Chromium replacing aluminum (Cr_Al) in aluminum nitride (charge +2, spin 1/2, about Cs symmetry, nucleus: Al with 4 N at 1.87 to 1.97 Å, 3.16 Å from the atom with the most spin, mean of 2 alike) was studied in DD-PBE0 on HSE06 geometries, where its quadrupole coupling constant CQ(²⁷Al) equals 8.01 MHz and its spin-up minus spin-down electron count in the atom's Voronoi cell equals 0.005 electrons.
Aluminum replacing germanium next to a vacant oxygen site (Al_Ge–Va_O) in quartz-type germanium dioxide (charge 0, spin 1/2, about C1 symmetry, nucleus: Al with 4 O at 1.69 to 1.97 Å, part of the defect, 4.35 Å from the atom with the most spin) was studied in r2SCAN on HSE06 geometries, where its quadrupole coupling constant CQ(²⁷Al) equals 16.6 MHz and its spin-up minus spin-down electron count in the atom's Voronoi cell equals 0.001 electrons.
Chromium replacing aluminum (Cr_Al) in alpha-alumina [R-3c] (charge -2, spin 5/2, about C3 symmetry, nucleus: Al with 6 O at 1.83 to 1.99 Å, 3.24 Å from the atom with the most spin, mean of 3 alike) was studied in PBEsol on HSE06 geometries, where its quadrupole coupling constant CQ(²⁷Al) equals -7.07 MHz and its spin-up minus spin-down electron count in the atom's Voronoi cell equals 0.004 electrons.
Within PBEsol on HSE06 geometries, aluminum replacing silicon next to a vacant oxygen site (Al_Si–Va_O) in zirconium silicate [I41/amd] (charge +2, spin 1/2, about C1 symmetry, nucleus: Al with 4 O at 1.69 to 1.85 Å, part of the defect, 2.83 Å from the atom with the most spin) is found to have a quadrupole coupling constant CQ(²⁷Al) of -18.0 MHz and a spin-up minus spin-down electron count in the atom's Voronoi cell of -0.001 electrons.
Within HSE, aluminum replacing boron (Al_B) in hexagonal boron nitride (at the measured lattice, charge -1, spin 1/2, about Cs symmetry, nucleus: Al with 3 N at 1.78 to 1.79 Å, part of the defect, 2.42 Å from the atom with the most spin) (remark: this charge is never the stable one) is found to have a quadrupole coupling constant CQ(²⁷Al) of 9.55 MHz, an asymmetry parameter η of 0.25, a spin-up minus spin-down electron count in the atom's Voronoi cell of 0.242 electrons, an atomic s spin population ρs (PAW sphere) of 0.042 electrons, a PAW-sphere p spin population of the atom of 0.069 electrons and a d-projected spin magnetization within the atom's PAW sphere of 0.014 electrons.
Aluminum replacing zirconium next to aluminum replacing zirconium (Al_Zr–Al_Zr) in ordered Hf0.5Zr0.5O2 [Pc] (polar orthorhombic phase, Hf and Zr in alternate (001) planes, charge -1, spin 1/2, about C1 symmetry, nucleus: Al with 5 O at 1.86 to 2.20 Å, part of the defect, 2.74 Å from the atom with the most spin) was studied in DD-PBE0 on HSE06 geometries (remark: this charge is never the stable one), where its quadrupole coupling constant CQ(²⁷Al) equals 6.78 MHz and its spin-up minus spin-down electron count in the atom's Voronoi cell equals -0.001 electrons.
Within DD-PBE0 on HSE06 geometries, aluminum replacing silicon next to fluorine replacing oxygen (Al_Si–F_O) in sinoite (disilicon dinitride oxide) (charge -1, spin 1/2, about C1 symmetry, nucleus: Al with 3 N at 1.83 to 1.87 Å and 1 F at 1.84 Å, part of the defect, 2.86 Å from the atom with the most spin) (remark: this charge is never the stable one) is found to have a quadrupole coupling constant CQ(²⁷Al) of 9.83 MHz and a spin-up minus spin-down electron count in the atom's Voronoi cell of 0.122 electrons.
Aluminum on a lattice site next to oxygen on a lattice site (Al_C–O_C) in cubic diamond (carbon) (charge -2, spin 1/2, about C1 symmetry, nucleus: Al with 1 O at 1.64 Å and 4 C at 1.81 to 2.21 Å, part of the defect, 2.5 Å from the atom with the most spin) was studied in DD-PBE0 on HSE06 geometries, where its quadrupole coupling constant CQ(²⁷Al) equals -14.2 MHz and its spin-up minus spin-down electron count in the atom's Voronoi cell equals 0.008 electrons.